| formula | space group | functional | energy relative to the Pnnm structure [meV/atom] |
|---|---|---|---|
| In$_2$Se | P6$_3$/mmc | SevenNet-0 (machine-learned potential) | -13.59 |